Calculations on TaCo2Al in P4/mmm, no. 123 with SevenNet-l3i5 (machine-learned potential) (remark: doubtful: it relaxed to a cell whose proportions differ from the given one's by over 8%) yield a minimum optical phonon frequency ω_min at the Γ point (imaginary modes negative) of 114.5 cm-1.
Calculations on BaZr3O6 in R32 with SevenNet-l3i5 (machine-learned potential) (remark: doubtful: it relaxed to a cell whose proportions differ from the given one's by over 8%) yield a minimum optical phonon frequency ω_min at the Γ point (imaginary modes negative) of -178.2 cm-1.
Calculations on rocksalt YAs (-2.25% [001] uniaxial strain) with DFT-PBE yield a minimum optical phonon frequency ω_min at the Γ point (imaginary modes negative) of 172.4 cm-1.
Calculations on RbKAu2 in Fm-3m, no. 225 (at a pressure of 2 GPa) with optB88-vdW yield a minimum optical phonon frequency ω_min at the Γ point (imaginary modes negative) of 47.08 cm-1.
Calculations on Al3PBiSb in P3m1, no. 156 with DFT-PBE yield a minimum optical phonon frequency ω_min at the Γ point (imaginary modes negative) of 38.18 cm-1.
Calculations on Cd2SSe in P63mc (on the lattice of Hg2SSe) with PET-MAD-S 1.6 (machine-learned potential) yield a minimum optical phonon frequency ω_min at the Γ point (imaginary modes negative) of 29.34 cm-1.
Calculations on Al2AsBi in P3m1, no. 156 with PET-OMat-S (machine-learned potential) yield a minimum optical phonon frequency ω_min at the Γ point (imaginary modes negative) of 29.73 cm-1.
With PET-OMat-S (machine-learned potential), we obtain for KTlO2 in Fd-3m, no. 227 a minimum optical phonon frequency ω_min at the Γ point (imaginary modes negative) of -170.7 cm-1.
With MACE-MPA-0 (machine-learned potential), we obtain for rocksalt CdS in Fm-3m, no. 225 (+4.5% biaxial strain in (001), no Poisson relaxation) a minimum optical phonon frequency ω_min at the Γ point (imaginary modes negative) of -64.69 cm-1.
With PET-OMAD-S (machine-learned potential), we obtain for an atomically thin sheet of NbSe2 a minimum optical phonon frequency ω_min at the Γ point (imaginary modes negative) of 127.9 cm-1.
Calculations on Ti2PtAl5 in P2, no. 3 with EAM (force field) yield a minimum optical phonon frequency ω_min at the Γ point (imaginary modes negative) of 78.52 cm-1.
With DFT-PBE, we obtain for wurtzite CdO a minimum optical phonon frequency ω_min at the Γ point (imaginary modes negative) of 57.62 cm-1.
Calculations on InAs (sheared by +6.75% between the [001] and [110] axes) with PBE+D3(BJ) yield a minimum optical phonon frequency ω_min at the Γ point (imaginary modes negative) of 205.5 cm-1.
With DFT-r2SCAN, we obtain for cubic Ca3NAs (cell parameters taken from Ca3NP) a minimum optical phonon frequency ω_min at the Γ point (imaginary modes negative) of 103.8 cm-1.
Calculations on CoNiB2 in P4/mmm with PET-OMat-S (machine-learned potential) yield a minimum optical phonon frequency ω_min at the Γ point (imaginary modes negative) of -70.04 cm-1.
With DFT-PBE, we obtain for MgCdSSe in Pmm2, no. 25 a minimum optical phonon frequency ω_min at the Γ point (imaginary modes negative) of 65.40 cm-1.
Calculations on TiVO4 in I-4m2, no. 119 with PET-OMat-S (machine-learned potential) yield a minimum optical phonon frequency ω_min at the Γ point (imaginary modes negative) of 87.62 cm-1.
With SevenNet-l3i5 (machine-learned potential), we obtain for double perovskite Cs2CuBiCl6 in Fm-3m, no. 225 (at a pressure of 4 GPa) a minimum optical phonon frequency ω_min at the Γ point (imaginary modes negative) of 36.78 cm-1.
With PBE+D3(BJ), we obtain for an atomically thin sheet of SnS2 (biaxial in-plane strain ε = +1.5%) a minimum optical phonon frequency ω_min at the Γ point (imaginary modes negative) of 192.2 cm-1.
Calculations on InN in F-43m (-1.5% uniaxial strain along [110]) with DFT-PBE yield a minimum optical phonon frequency ω_min at the Γ point (imaginary modes negative) of 436.4 cm-1.
Calculations on MgSc2GeO6 in P2_1/c, no. 14 (at a pressure of 15 GPa) with DFT-PBEsol yield a minimum optical phonon frequency ω_min at the Γ point (imaginary modes negative) of 112.2 cm-1, a mean high-frequency relative permittivity of 4.577 and a zero-frequency electronic refractive index (directional average) of 2.139.
Calculations on GaAl4As4P in R3m with DFT-PBEsol yield a minimum optical phonon frequency ω_min at the Γ point (imaginary modes negative) of 50.79 cm-1.
Calculations on TiGeO4 in F-43m, no. 216 with DFT-r2SCAN yield a minimum optical phonon frequency ω_min at the Γ point (imaginary modes negative) of -49.21 cm-1.
Calculations on In4PSb3 in Cm, no. 8 with PET-MAD-S 1.6 (machine-learned potential) yield a minimum optical phonon frequency ω_min at the Γ point (imaginary modes negative) of 38.15 cm-1.